Computed values

According to PBEsol on HSE06 geometries, the boron–carbon complex (B_Al–C_N) in wurtzite aluminum nitride (charge 0, spin 1/2, about C1 symmetry, nucleus: N with 4 Al at 1.87 to 1.90 Å, 3.04 Å from the atom with the most spin) has an isotropic part of the nitrogen-14 hyperfine tensor of 5.09 MHz, a nitrogen-14 anisotropic hyperfine parameter (A∥ − a)/2 of 3.05 MHz, a CQ(¹⁴N) of 0.40 MHz and an integrated spin magnetization in the atom's Voronoi volume of 0.058 electrons.
According to rev-vdW-DF2, SiHCl₂* on Si-terminated RhSi(011) (MnP prototype, b < a < c) at a preadsorbed Cl coverage of 8.8 nm⁻² (1.58 nm² of surface per periodic cell) (remark: the layer rearranges into a higher form than its reference, and a lower one may exist; an adsorbed state may be short-lived) has a net adsorbate charge (Bader partitioning of the electron density) of 0.08 e, an adsorbate-induced work function change of -0.25 eV and a highest harmonic vibrational frequency of the adsorbate of 1569 1/cm.
At the RPBE on r2SCAN geometries level, a vanadium substitutional on molybdenum in molybdenum monocarbide [P-6m2, hexagonal] (Δμi ≤ 0 and vacancy E_f ≥ 0 as the only bounds on the rich limits, no limits from other compounds) (remark: not checked against measurements) shows a defect formation energy of dissolved V, Mo-rich chemical potentials, bulk V reference of 0.07 eV and a defect formation energy of dissolved V, C-rich chemical potentials, bulk V reference of -0.29 eV.
At the r2SCAN+rVV10 level, a single Ta adatom on free-standing pristine monolayer 1H-WSe₂ under 6% biaxial tensile strain (at the transition state for crossing the sheet) (remark: the spin state depends on the k-mesh) shows a Hirshfeld spin moment of Ta of 2.27 μB and a spin moment of the whole cell (N↑ − N↓) of 3 μB.
According to ωB97M-V//ωB97X-D3(BJ), an intermediate of the gas-phase ligand exchange Ta((CH3)3CN)(N(CH3)2)3 + SiH2I2 → Ta((CH3)3CN)(N(CH3)2)2I + SiH2IN(CH3)2 (singlet, with both the old and the new bonds) (remark: not checked against measurements) has a relative enthalpy ΔH at 298 K (isolated reactants taken as zero) of -37.2 kJ mol⁻¹.
According to r2SCAN+rVV10, a shorted capacitor of tetragonal (P4mm) PbTiO3 (001) between Fe(001) electrodes (17 cation planes thick, ending in PbO, bcc Fe strained to fit the film, abrupt single-domain model, planes counted from the interface that the polarization points away from) (remark: not checked against measurements) has an average Bader charge of the cations in cation plane 13 of 1.43 e, an average Bader charge of the cations in cation plane 14 of 2.29 e, an average Bader charge of the cations in cation plane 15 of 1.42 e, an average Bader charge of the cations in cation plane 16 of 2.28 e and an average Bader charge of the cations in cation plane 17 of 0.82 e.
According to r2SCAN on r2SCAN+rVV10 geometries, an F atom (bonded to Si and Ti of the surface) of reacted SF4 (split into S (on Si and Ti), 3 × F (on Ti) and F (on Si and Ti)) on clean C54-TiSi₂(001) (surface coverage 0.64 nm⁻²) (remark: the thin slab distorts; the surface is metastable, as it has a lower form; other products may be lower) has a Bader atomic charge q(F) in the electronic ground state of -0.88 e, a Bader charge on F in the core-hole state, including the charge of the hole of -0.12 e and an increase in the adsorbate's Bader electron population with the core hole (an overestimate of the charge transfer) of 0.29.
According to DLPNO-CCSD(T)/CBS//B3LYP-D4 plus ωB97M-V/SMD solvation, the aqueous cleavage of the Si-N bond of SiF3-NHSiH3 (a cluster model of silicon nitride) by H3PO4 (1 further explicit water, etchant at 1 mol/L, associative path) (remark: this method missed its lab check; the change with temperature is unreliable; ωB97M-V's Si-N barriers are far below those from measured etch rates) has a base-10 logarithm of the per-bond Eyring rate in s⁻¹ at 80 °C and an etchant concentration of 1 mol L⁻¹ of 5.6 and a base-10 logarithm of the per-bond Eyring rate in s⁻¹ at 160 °C and an etchant concentration of 1 mol L⁻¹ of 5.4.
At the RPBE//rev-vdW-DF2 level, the reaction Sc(Me-amd)Cp2* → Sc(Me-amd)(Cp)* + (Cp)* on Sc/Si-terminated ScSi(010) (axes c < a < b) (Me-amd: N,N'-dimethylacetamidinate) (remark: this method puts whole depositions too far uphill; an adsorbate's ring lies on the surface, and has nearly left its metal) shows an energy of reaction with all species adsorbed separately of -1.14 eV.
At the rev-vdW-DF2 level, an ordered monolayer of the phosphonic acid C12H27O3P (R-PO(OH)2 → RPO3* + H2, R = dodecyl) on bare Pt(111) (5 molecules per nm², 1 per cell) (remark: not checked against measurements) shows an average reaction energy per adsorbate (uncoated surface and gas as reference, negative = favourable) of -0.70 eV, a grafting energy per unit area from the vapour onto the ungrafted surface (negative = favourable) of -3.5 eV/nm² and a φ (uncoated substrate) of 5.98 eV.
According to RPBE//rev-vdW-DF2, the reaction H2* → 2 H* on Al-terminated Al3Ti(110) precovered with 11.4 Cl per nm² (1.4 nm² cell) (remark: the surface itself rearranges; the layer rearranges into a lower form than its reference; an adsorbed state may be short-lived; the layer has a lower arrangement that the search missed; the barrier may be far too high, as the path may not begin at the reactant's lowest pose; may include a further rebuilding of the surface; a lower path may have been missed; DFT didn't follow the whole path) has a reverse barrier height, Eb,rev, from products at infinite separation on the surface of 1.29 eV.
According to HISS, the scandium–vacancy complex (Sc_Hf–V_O) in ordered Hf₀.₅Zr₀.₅O₂ [Pc, monoclinic] (O site, CN = 2 Hf + 2 Zr, ⟨d⟩ = 2.19 Å, M = 1 μB (q = -2) and 0 μB (q = -3), metastable geometry for q = -3) (remark: the pair isn't bound at some charges; the host itself traps this carrier about as well; this method missed its lab check) has an ε(2−/3−) − Ev of 6.31 eV and an Ec − ε(2−/3−) of 0.19 eV.
According to HSE06-D3(BJ)//r2SCAN+rVV10 with a ωB97M-V cluster correction, the etch step (*GeH)(*Si)2SiH + Cl2(g) → (*Si)2SiHCl + *GeHCl (Cl2 breaking the Si-Ge dimer bond) on (2×1) Si₀.₅Ge₀.₅(100) with one hydrogen atom chemisorbed on each atom of the surface dimers (reacting Si initially bonded to H (1.49 Å), Si (2.35 Å), Si (2.36 Å) and Ge (2.46 Å), breaking the 2.46 Å bond, cell area 1.22 nm²) (remark: not checked against measurements; one random arrangement of the alloy; the molecule's second half may instead land elsewhere or escape) has a reaction energy ΔEr (product relative to isolated reactants) of -3.31 eV.
According to RPBE//rev-vdW-DF2, the reaction AlH3(N(CH3)3)* → AlH2(N(CH3)3)* + H* on Al/Ni-terminated NiAl(110) precovered with 2.4 dmap per nm² (1.64 nm² cell, dmap: 1-dimethylamino-2-propoxide) (remark: the layer has a lower arrangement that the search missed) has an energy barrier for the surface reaction from the adsorbed initial state of 0.07 eV.
At the RPBE//rev-vdW-DF2 level, the elementary step HCO* + * → CH* + O* on Mo₅Si₃(110) with Si termination shows an energy barrier for the surface reaction from the adsorbed initial state of 0.71 eV.
At the r2SCAN+rVV10 on rev-vdW-DF2 geometries level, an ordered monolayer of the carboxylic acid C11H5F17O2 (R-COOH → RCOO* + ½ H2, R = 1H,1H,2H,2H-perfluorodecyl) on bare θ-TaN(0001), Ta termination (coverage 3.36 molecules nm⁻², 1 per surface cell) (remark: not checked against measurements; the uncoated surface has a lower, rebuilt form; a carboxylate has bent over, and binds through its carbon too) shows an average reaction energy per adsorbate (uncoated surface and gas as reference, negative = favourable) of -4.62 eV.
At the r2SCAN+rVV10 level, polar orthorhombic (Pca21) HfO2 with Ho on 6.25% of the cation sites and compensating vacancies on 1.56% of the O sites (stress-free, one quasi-random Hf30Ho2O63 cell, uniform polarization reversal with the polar and spacer layers swapping roles) (remark: this method missed its lab check; another path to the same state is lower; real films switch at far lower fields) shows an Ec,int from the path's maximum slope, forward direction of 17.5 MV/cm and a homogeneous-switching coercive field from the path's steepest slope, backward of 15.0 MV/cm.
According to DFT-r2SCAN, a Ga atom (bonded to 4 O; to 5 O without the defect; 2.42 Å from the defect) at an O vacancy (charge +2; the missing O was bonded to 1 In, 2 Ga and 1 Zn; nearest metals In at 2.1 Å, Zn at 2.3 Å, Ga at 2.4 Å, Ga at 2.4 Å and In at 2.8 Å) in amorphous 1:3:2 indium-gallium-zinc oxide (remark: not checked against measurements; a learned potential made the glass; without the cell's charged background, about 0.2 eV higher per unit of positive charge; with the core hole its sign may differ) has an initial-state ΔBE(Ga 1s) vs. the Ga mean in the defect-free film of 0.15 eV and an initial-state ΔBE(Ga 1s) vs. the same atom without the defect of 0.29 eV.
According to optB88-vdW on rev-vdW-DF2 geometries, an ordered monolayer of the alcohol C8H18O (R-OH → RO* + ½ H2, R = octyl) on clean RuAl(110) surface (coverage 5.32 molecules nm⁻², 2 per surface cell) (remark: not checked against measurements; r2SCAN+rVV10's magnetism here may be an artefact) has an average reaction energy per adsorbate (uncoated surface and gas as reference, negative = favourable) of -1.95 eV.
According to r2SCAN+rVV10, a C atom (bonded to 2 H, N and C; one of 2 alike) of intact adsorbed trimethyl(pyrrolidino)silane on uncovered (111) face of copper (surface coverage 0.67 nm⁻²) has a carbon–hydrogen bond length of 1.10 angstrom, a carbon–nitrogen bond length of 1.51 angstrom, a d_C-C of 1.52 angstrom and a vertical position with respect to the top non-H surface atom prior to adsorption of 3.0 angstrom.
According to DFT-PBEsol, a single Pd adatom on a pseudomorphic Pd bilayer on the Mo(110) surface (remark: not checked against measurements; the adatom is partly embedded, or the surface buckles under it; probably depends on the cell's size; the added element's arrangement is assumed) has a lowest hopping diffusion barrier of 0.526 eV and an Ea for exchange with a surface atom of 1.041 eV.
At the DFT-PBEsol level, the band of the symmetric Si-C stretch of CH3 bonded to Si (one mode per cell) at the reacting site before the step O-H* + O-SiMe2(NMe2)* → (O)2SiMe2* + HNMe2 (earlier: SiMe2(NMe2)2 binds at O-H and loses NMe2 as HNMe2) on amorphous SiO2 with 4.1 OH per nm² (1.5 nm² cell) (remark: such values missed their lab check in r2SCAN+rVV10; one small patch, and a learned potential made the glass; less sure, as it couples to atoms that were held) shows a harmonic frequency of 698 1/cm.
At the RPBE level, cobalt aluminide [Pm-3m, cubic] (pure shear stress on the (123) plane in the [11-1] direction) (remark: the same calculation in r2SCAN missed its lab check) shows an ideal shear strength (first maximum of the true stress) of 15.3 GPa.
According to optB86b-vdW, a heterobilayer of SnSSe over GaSe, AbbA BcA stacked, with the SnSSe layer's S, Sn and Se planes in that order going up (stacking listed bottom to top, anions in uppercase, layers strained to a common in-plane lattice constant) (remark: not checked against measurements; sensitive to the choice of valence shells) has a vertical separation between the closest atomic planes of neighboring layers of 3.032 angstrom.
According to DFT-HSE06, Al on Si's site next to B on Si's site in Si2N2O [Cmc21] (charge -1, spin 1/2, about C1 symmetry, nucleus: N with 3 Si at 1.72 to 1.74 Å, 2.85 Å from the atom with the most spin) has an isotropic part of the nitrogen-14 hyperfine tensor of 4.10 MHz, a nitrogen-14 anisotropic hyperfine parameter (A∥ − a)/2 of 1.59 MHz, a CQ(¹⁴N) of -2.22 MHz, a η_EFG of 0.19, an integrated spin magnetization in the atom's Voronoi volume of 0.027 electrons and a spin-up minus spin-down s occupation in the atom's PAW sphere of 0.002 electrons.
According to r2SCAN+rVV10//rev-vdW-DF2, solid C12H36ClN2SbSi4 (SMILES C[Si](C)(C)[N]([Sb]([Cl])[N]([Si](C)(C)C)[Si](C)(C)C)[Si](C)(C)C) (molecular crystal, space group P21/c, 4 formula units per primitive cell) (remark: the same calculation in rev-vdW-DF2 missed its lab check on differences between like compounds) has a static-lattice sublimation energy of 121.7 kJ mol⁻¹ and a sublimation enthalpy at 298 K, estimated as the static lattice energy magnitude minus 2RT of 116.8 kJ mol⁻¹.
At the HSE06 ΔSCF on r2SCAN geometries level, the fluorine–germanium complex (F_C–Ge_Si) in 4H-silicon carbide [P6₃mc, hexagonal] (4H polytype, charge -1, on the C site with 4 Si at 1.88 to 1.90 Å and the Si site with 4 C at 1.88 to 1.89 Å, atom: Si with 3 C at 1.85 Å and 3 Si at 2.50 to 2.52 Å, 2.5 Å from the defect) (remark: such values missed their lab check; the frozen core may make Si's shifts 10 to 20% too large) shows a ΔEB(Si 2p) relative to the same site in the perfect lattice of -1.58 eV and a Si 2p core-level shift with respect to the site-averaged pristine bulk value of -1.56 eV.
According to r2SCAN molecular dynamics, the recoil ejection of O from the surface of monoclinic-phase WO₃(001) without adsorbates (8.301 eV primary knock-on atom O in the topmost position, 1 O–W bond to the slab, directed along the normal toward vacuum, 1.08 nm² cell, 0 K, one simulation) has a potential energy gained by the system at time 5.83 fs of 3.36 eV, a potential energy gained by the system at time 14.12 fs of 5.88 eV, a potential energy gained by the system at time 26.5 fs of 7.00 eV and a potential energy gained by the system at time 43.75 fs of 7.19 eV.
At the LDA on rescaled PBEsol geometries level, the type A step (close-packed edge, {100}-type riser) between (111) terraces of cobalt [Fm-3m, cubic] (non-reconstructed (112) vicinal slab, 1 ML step height, 5.7 Å terrace width) (remark: the same calculation in r2SCAN+rVV10 missed its lab check) shows a step energy per repeat unit along the edge of 559 meV and a step formation energy β per unit length of 230.7 meV/Å.
At the r2SCAN+rVV10 level, an N atom (bonded to 2 C and Al; accepting an H bond from O) of intact adsorbed Al(NMe2)3 on (2×1)-reconstructed Si(100) surface with one Si–OH and one Si–H per dimer, all Si–OH on the same side of the row (surface coverage 0.85 nm⁻²) (remark: the surface is metastable, as it has a lower form; at best metastable, as a reacted form is lower) shows a length of the shortest nitrogen–carbon bond of 1.46 angstrom, a length of the longest nitrogen–carbon bond of 1.47 angstrom, a nitrogen–aluminum bond length of 1.86 angstrom, a d(H···A) of the H-bond accepted from O of 1.56 angstrom and a vertical position with respect to the top non-H surface atom prior to adsorption of 1.5 angstrom.
At the r2SCAN on HSE06 geometries level, Lu on Hf's site next to Zr on Hf's site in monoclinic HfO2 [P21/c] (charge +1, spin 1, about C1 symmetry, nucleus: Zr with 7 O at 2.07 to 2.18 Å, part of the defect, 3.69 Å from the atom with the most spin) (remark: the isotropic part lacks core polarization; in a test radical the isotropic part was over 25% off the all-electron value) shows a ⁹¹Zr dipolar hyperfine term T (A∥ = a_iso + 2T) of -0.33 MHz.
According to DFT-HSE06, C on O's site next to Ga on Zr's site in monoclinic ZrO2 [P21/c] (charge +2, spin 1/2, on the O site with 3 Zr at a mean 2.09 Å, about C1 symmetry, nucleus: O with 1 Ga at 1.93 Å and 3 Zr at 2.14 to 2.29 Å, 3.07 Å from the atom with the most spin) has a ¹⁷O isotropic hyperfine coupling constant of -11.2 MHz, a ¹⁷O anisotropic HFCC A_aniso (A∥ = A_iso + 2A_aniso) of -2.35 MHz, an eQV_zz/h at the ¹⁷O nucleus of -2.66 MHz, a η_EFG of 0.05, an integrated spin magnetization in the atom's Voronoi volume of 0.014 electrons and a spin-up minus spin-down s occupation in the atom's PAW sphere of 0.001 electrons.